Within DFT (r2SCAN), SrLa₃Pd₈ [R3m] is found to have a nearest neighbours (Pd–Pd) of 2.75 Å, a nearest neighbours (La–Pd) of 3.22 Å and a nearest neighbours (Sr–Pd) of 3.25 Å. Y₄SnS₂ [Cmcm] was studied in r2SCAN+rVV10, where its nearest neighbours (Y–S) equals 2.67 Å and its nearest neighbours (Y–Sn) equals 3.03 Å. Within DFT (r2SCAN), HfPdSi [Pnma] is found to have a nearest neighbours (Pd–Si) of 2.48 Å and a nearest neighbours (Hf–Si) of 2.73 Å. Within DFT (r2SCAN), Sr2YAlS5 [Cmc21] is found to have a nearest neighbours (Al–S) of 2.19 Å, a nearest neighbours (Y–S) of 2.63 Å and a nearest neighbours (Sr–S) of 2.98 Å. Cs3Rb2KI6 [C2/m] was studied in r2SCAN+rVV10, where its nearest neighbours (K–I) equals 3.56 Å, its nearest neighbours (Rb–I) equals 3.64 Å and its nearest neighbours (Cs–I) equals 3.79 Å. Within r2SCAN+U, Fr3VOF5 [I4mm] is found to have a nearest neighbours (V–O) of 1.65 Å, a nearest neighbours (V–F) of 1.94 Å and a nearest neighbours (Fr–F) of 2.85 Å. SrCu₉Si₄ [I4/mcm] was studied in DFT (r2SCAN), where its nearest neighbours (Cu–Si) equals 2.41 Å, its nearest neighbours (Cu–Cu) equals 2.45 Å and its nearest neighbours (Sr–Cu) equals 3.30 Å. Within r2SCAN+U+rVV10, Co₂PoO₃Cl₂ [P2₁/m] is found to have a nearest neighbours (Co–O) of 1.96 Å, a nearest neighbours (Po–O) of 1.99 Å and a nearest neighbours (Co–Cl) of 2.42 Å. Within DFT (r2SCAN), LaNb₂O₆ [C2/m] is found to have a nearest neighbours (Nb–O) of 1.88 Å and a nearest neighbours (La–O) of 2.38 Å. Within DFT (r2SCAN), TlLa(SeO₃)₂ [C2/c] is found to have a nearest neighbours (Se–O) of 1.69 Å, a nearest neighbours (La–O) of 2.48 Å and a nearest neighbours (Tl–O) of 2.79 Å. Within r2SCAN+rVV10, Rb₆HCl₅ [C2/m] is found to have a nearest neighbours (Rb–H) of 3.13 Å and a nearest neighbours (Rb–Cl) of 3.23 Å. Within r2SCAN+rVV10, MnN2Cl2 [C2/m] is found to have a nearest neighbours (N–N) of 1.09 Å and a nearest neighbours (Mn–Cl) of 2.53 Å. BaSrLaWO₆ [P222] was studied in r2SCAN+U, where its nearest neighbours (W–O) equals 1.93 Å, its nearest neighbours (La–O) equals 2.33 Å, its nearest neighbours (Sr–O) equals 2.54 Å and its nearest neighbours (Ba–O) equals 2.67 Å. Within DFT (r2SCAN), V₂Fe₃Ni₃ [Pmmm] is found to have a nearest neighbours (Ni–Ni) of 2.49 Å, a nearest neighbours (Fe–Ni) of 2.50 Å and a nearest neighbours (V–Fe) of 2.51 Å. La2Rh2Cd [P4/mbm] was studied in DFT (r2SCAN), where its nearest neighbours (La–Rh) equals 2.88 Å and its nearest neighbours (Rh–Cd) equals 2.99 Å. Within DFT (r2SCAN), TiMnCo₄ [F4̄3m] is found to have a nearest neighbours (Co–Co) of 2.35 Å, a nearest neighbours (Mn–Co) of 2.76 Å and a nearest neighbours (Ti–Co) of 2.76 Å. Sr₃AtO₆ [R3̄] was studied in DFT (r2SCAN), where its nearest neighbours (At–O) equals 2.09 Å and its nearest neighbours (Sr–O) equals 2.46 Å. Hf₂Cr₃Al [R3̄m] was studied in DFT (r2SCAN), where its nearest neighbours (Cr–Cr) equals 2.60 Å, its nearest neighbours (Cr–Al) equals 2.63 Å and its nearest neighbours (Hf–Cr) equals 3.03 Å. Within r2SCAN+rVV10, Cs₅GaAs₂ [R3̄m] is found to have a nearest neighbours (Ga–As) of 2.26 Å, a nearest neighbours (Cs–As) of 3.68 Å and a nearest neighbours (Cs–Cs) of 4.45 Å. Within DFT (r2SCAN), ScPd4 [Imma] is found to have a nearest neighbours (Pd–Pd) of 2.60 Å and a nearest neighbours (Sc–Pd) of 2.75 Å. Within r2SCAN+rVV10, Cs₂NaCl₃ [Cmcm] is found to have a nearest neighbours (Na–Cl) of 2.63 Å and a nearest neighbours (Cs–Cl) of 3.44 Å. Ba₈P₅I [I4̄] was studied in r2SCAN+rVV10, where its nearest neighbours (Ba–P) equals 3.16 Å and its nearest neighbours (Ba–I) equals 3.49 Å. Within DFT (r2SCAN), Rh2VSn [I4/mmm] is found to have a nearest neighbours (Rh–Sn) of 2.73 Å and a nearest neighbours (Rh–V) of 2.73 Å. C₁₅H₆F₃NO₆S [P1̄] was studied in r2SCAN+rVV10, where its nearest neighbours (O–S) equals 1.42 Å.